Calculated properties

Substitutional Al on the Ge site (site 2 of 2) in SnGe3O8 in C2 (1 of 6 replaced) was studied in r²SCAN+D3(BJ)-ATM, where its total spin moment per cell equals 1 μB and its largest single-site spin moment (m_max) equals 0.332 μB.
Substitutional Si on the B site (5-fold site) in CsB3H8 in Cmcm (1 of 18 replaced) was studied in DFT (PBEsol), where its total spin moment per cell equals 1 μB and its largest single-site spin moment (m_max) equals 0.061 μB.
Within r2SCAN meta-GGA, substitutional Au on the Mg site in MgCoF5 in C2/c (1 of 8 replaced) (remark: not the ground state) is found to have a total spin moment per cell of 31 μB and a largest single-site spin moment (m_max) of 3.196 μB.
Within DFT-LDA, a neutral Ni antisite on the Nb site (site 2 of 2) in Nb3Ni5Sb5 in C2 (supercell of 26 atoms) (remark: doubtful) is found to have a total spin moment per cell of 0.302 μB and a largest single-site spin moment (m_max) of 0.128 μB.
A neutral Nb antisite on the Ga site in Nb2Co2GaBi in I-42d (supercell of 24 atoms) was studied in GAM (remark: doubtful: the moment doesn't fit the electron count, so bands are partly filled on this k-mesh), where its total spin moment per cell equals 1.392 μB and its largest single-site spin moment (m_max) equals 0.327 μB.
Within TASK, a neutral Cr monovacancy (site 1 of 2) in ScAgCr2O8 in I-4m2 (supercell of 36 atoms) is found to have a total spin moment per cell of 4 μB and a largest single-site spin moment (m_max) of 0.821 μB.
Substitutional Cl on the O site (5-fold site) in LaTiNO2 in I212121 (25% Cl substitution) was studied in WC, where its total spin moment per cell equals 0.904 μB and its largest single-site spin moment (m_max) equals 0.405 μB.
A neutral Mn interstitial in MnZnF4 in Pnc2 (supercell of 24 atoms) was studied in LDA+U (remark: not the ground state), where its total spin moment per cell equals 25 μB and its largest single-site spin moment (m_max) equals 4.685 μB.